Simulation summary

With PBEsol, we obtain for Zn6S2Se3Te [P3m1] a single-crystal elastic constant C13 of 38.92 GPa, a single-crystal elastic constant C33 of 123.6 GPa, a single-crystal elastic constant C44 of 24.51 GPa, an isotropic Poisson ratio (VRH) of 0.306, a polycrystalline longitudinal sound velocity of 4.522 km/s and a shear sound speed (polycrystalline) of 2.391 km/s.
Calculations on SrLi4Se2I2 [P4/mmm] with PBEsol yield a single-crystal elastic constant C13 of 15.60 GPa, a single-crystal elastic constant C33 of 33.59 GPa, a single-crystal elastic constant C44 of 7.39 GPa, an isotropic Poisson ratio (VRH) of 0.308, a polycrystalline longitudinal sound velocity of 3.305 km/s and a shear sound speed (polycrystalline) of 1.740 km/s.
With revPBE, we obtain for RuMoN2 [P-3m1] a single-crystal elastic constant C13 of 246.3 GPa, a single-crystal elastic constant C33 of 616.6 GPa, a single-crystal elastic constant C44 of 146.3 GPa, an isotropic Poisson ratio (VRH) of 0.352, a polycrystalline longitudinal sound velocity of 7.049 km/s and a shear sound speed (polycrystalline) of 3.371 km/s.
With PBEsol, we obtain for Al3PAs2 [I-4m2] a single-crystal elastic constant C13 of 58.25 GPa, a single-crystal elastic constant C33 of 113.4 GPa, a single-crystal elastic constant C44 of 53.67 GPa, an isotropic Poisson ratio (VRH) of 0.272, a HV (empirical estimate) of 6.259 GPa and a polycrystalline longitudinal sound velocity of 6.348 km/s.
Experimentally, CdS (P63mc) has a C13 of 45.67 GPa (hexagonal, single crystal, 298 K), a C33 of 94.1 GPa (hexagonal, single crystal, 298 K), a C44 of 14.8 GPa (wurtzite), a Poisson's ratio of 0.38, a longitudinal speed of sound of 4.5 km/s (300 K) and a transverse speed of sound of 1.8 km/s (300 K). With PBEsol, we obtain for hexagonal CdS a single-crystal elastic constant C13 of 45.39 GPa, a single-crystal elastic constant C33 of 95.71 GPa, a single-crystal elastic constant C44 of 15.01 GPa, an isotropic Poisson ratio (VRH) of 0.371, a polycrystalline longitudinal sound velocity of 4.188 km/s and a shear sound speed (polycrystalline) of 1.893 km/s.
With r²SCAN, we obtain for AlScYN3 [P3m1] a single-crystal elastic constant C13 of 92.96 GPa, a single-crystal elastic constant C33 of 449.2 GPa and a single-crystal elastic constant C44 of 125.7 GPa.
Calculations on GaBN2 [P-4m2] with PBEsol yield a single-crystal elastic constant C13 of 176.2 GPa, a single-crystal elastic constant C33 of 503.0 GPa, a single-crystal elastic constant C44 of 214.7 GPa, an isotropic Poisson ratio (VRH) of 0.223, a HV (empirical estimate) of 27.09 GPa and a polycrystalline longitudinal sound velocity of 9.666 km/s.
Calculations on MoZrSi2 [R-3m] with PBE yield a single-crystal elastic constant C13 of 125.6 GPa, a single-crystal elastic constant C33 of 162.7 GPa, a single-crystal elastic constant C44 of 94.99 GPa, a direction-averaged Drude plasma frequency of 3.708 eV, an ωp (basal plane) of 4.203 eV and a bare c-axis plasma frequency ωp,c of 2.431 eV.
With PBE, we obtain for PbGeMoO6 [P312] a single-crystal elastic constant C13 of 51.44 GPa, a single-crystal elastic constant C33 of 99.98 GPa, a single-crystal elastic constant C44 of 33.63 GPa, an isotropic Poisson ratio (VRH) of 0.332, a polycrystalline longitudinal sound velocity of 4.779 km/s and a shear sound speed (polycrystalline) of 2.394 km/s.
Calculations on hexagonal TaB2 with PBEsol yield a single-crystal elastic constant C13 of 210.7 GPa, a single-crystal elastic constant C33 of 483.4 GPa, a single-crystal elastic constant C44 of 232.8 GPa, an isotropic Poisson ratio (VRH) of 0.225, a polycrystalline longitudinal sound velocity of 6.989 km/s and a shear sound speed (polycrystalline) of 4.165 km/s.
With PBE, we obtain for δ′-NbN [P63/mmc] a single-crystal elastic constant C13 of 161.8 GPa, a single-crystal elastic constant C33 of 623.8 GPa and a single-crystal elastic constant C44 of 193.9 GPa.
With PBE+D3(BJ), we obtain for In2SeS [P-3m1] a single-crystal elastic constant C13 of 13.37 GPa, a single-crystal elastic constant C33 of 37.11 GPa, a single-crystal elastic constant C44 of 9.29 GPa and an isotropic Poisson ratio (VRH) of 0.275.
With PBE, we obtain for AlTiC2 [P4/mmm] a single-crystal elastic constant C13 of 128.9 GPa, a single-crystal elastic constant C33 of 356.0 GPa, a single-crystal elastic constant C44 of 87.06 GPa, an isotropic Poisson ratio (VRH) of 0.281, a polycrystalline longitudinal sound velocity of 9.400 km/s and a shear sound speed (polycrystalline) of 5.185 km/s.
With PBEsol, we obtain for C11b PdZr2 a single-crystal elastic constant C13 of 111.0 GPa, a single-crystal elastic constant C33 of 162.2 GPa, a single-crystal elastic constant C44 of 67.10 GPa, an isotropic Poisson ratio (VRH) of 0.329, a polycrystalline longitudinal sound velocity of 4.987 km/s and a shear sound speed (polycrystalline) of 2.516 km/s.
Calculations on MgZn4S5 [I-4m2] with LDA yield a single-crystal elastic constant C13 of 66.73 GPa, a single-crystal elastic constant C33 of 108.3 GPa, a single-crystal elastic constant C44 of 42.94 GPa, an isotropic Poisson ratio (VRH) of 0.324, a polycrystalline longitudinal sound velocity of 5.678 km/s and a shear sound speed (polycrystalline) of 2.900 km/s.
Calculations on Al5PAs4 [R3m] with PBEsol yield a single-crystal elastic constant C13 of 39.69 GPa, a single-crystal elastic constant C33 of 145.7 GPa, a single-crystal elastic constant C44 of 35.76 GPa, an isotropic Poisson ratio (VRH) of 0.271, a HV (empirical estimate) of 6.133 GPa and a polycrystalline longitudinal sound velocity of 6.119 km/s.
Calculations on GaTlF4 [I-4m2] with r²SCAN yield a single-crystal elastic constant C13 of 21.31 GPa, a single-crystal elastic constant C33 of 34.09 GPa, a single-crystal elastic constant C44 of 10.85 GPa, an isotropic Poisson ratio (VRH) of 0.336, a polycrystalline longitudinal sound velocity of 2.692 km/s and a shear sound speed (polycrystalline) of 1.339 km/s.
With PBE, we obtain for PbGe2C3 [P3m1] a single-crystal elastic constant C13 of 41.37 GPa, a single-crystal elastic constant C33 of 314.2 GPa, a single-crystal elastic constant C44 of 87.90 GPa, an isotropic Poisson ratio (VRH) of 0.186, a polycrystalline longitudinal sound velocity of 5.951 km/s and a shear sound speed (polycrystalline) of 3.694 km/s.
Measurements on Se (P3121) find a C13 of 26.2 GPa (hexagonal, single crystal, 300 K), a C33 of 74.1 GPa (hexagonal, single crystal, 300 K), a C44 of 14.8 GPa (trigonal, single crystal, 298 K) and a Poisson's ratio of 0.27 (from measured elastic constants, ultrasonic). Calculations on trigonal Se [P3121] with PBE yield a single-crystal elastic constant C13 of 9.22 GPa, a single-crystal elastic constant C33 of 70.62 GPa, a single-crystal elastic constant C44 of 11.75 GPa and an isotropic Poisson ratio (VRH) of 0.224.
Calculations on ZrWN [P3m1] with PBE yield a single-crystal elastic constant C13 of 167.7 GPa, a single-crystal elastic constant C33 of 414.0 GPa, a single-crystal elastic constant C44 of 104.7 GPa, a direction-averaged Drude plasma frequency of 4.865 eV, an ωp (basal plane) of 4.680 eV and a bare c-axis plasma frequency ωp,c of 5.215 eV.
Calculations on MgZnGe2O6 [R3] with r²SCAN yield a single-crystal elastic constant C13 of 91.91 GPa, a single-crystal elastic constant C33 of 293.9 GPa, a single-crystal elastic constant C44 of 61.71 GPa, an isotropic Poisson ratio (VRH) of 0.298, a polycrystalline longitudinal sound velocity of 7.398 km/s and a shear sound speed (polycrystalline) of 3.971 km/s.
With PBE, we obtain for RhCuAl2 [P4/mmm] a single-crystal elastic constant C13 of 130.9 GPa, a single-crystal elastic constant C33 of 185.1 GPa, a single-crystal elastic constant C44 of 100.5 GPa, a direction-averaged Drude plasma frequency of 5.983 eV, an ωp (basal plane) of 5.455 eV and a bare c-axis plasma frequency ωp,c of 6.920 eV.
With PBE, we obtain for Al3As2Sb [P3m1] a single-crystal elastic constant C13 of 28.94 GPa, a single-crystal elastic constant C33 of 121.5 GPa, a single-crystal elastic constant C44 of 31.59 GPa, an isotropic Poisson ratio (VRH) of 0.247, a HV (empirical estimate) of 5.401 GPa and a polycrystalline longitudinal sound velocity of 5.304 km/s.
With PBE, we obtain for TiSnPb2O6 [P4mm] a single-crystal elastic constant C13 of 53.31 GPa, a single-crystal elastic constant C33 of 52.38 GPa, a single-crystal elastic constant C44 of 17.28 GPa, an isotropic Poisson ratio (VRH) of 0.316, a polycrystalline longitudinal sound velocity of 3.800 km/s and a shear sound speed (polycrystalline) of 1.972 km/s.